Q: What does r2SCAN+D3(BJ) give for a two-dimensional structure of WMo2S5Te in Cm (number of layers: 2)?
A: The cleavage energy E_cl is 0.48 J/m².

Task: estimate the HSE06 result for a (10-11)-oriented surface of CoNi in P-3m1 (6.2 Å slab) (remark: doubtful: the cells may be in different spin or electronic states, so their differences needn't come from the stated change).
Answer: electron work function 4.13 eV

Task: estimate the HSE06 result for a neutral Si vacancy (site 2 of 3) in Ru6ZnSi5 in C2/m (24-atom cell, from the pure elements) (remark: doubtful: it includes the strain energy of another functional's geometry).
Answer: formation energy E_f 3.68 eV

Task: estimate the OFR2 result for a (100)-oriented surface of MoRuGe4 in P2_1/m (12.6 Å slab).
Answer: density of states within about 0.2 eV of the Fermi energy 0.474 states/eV per atom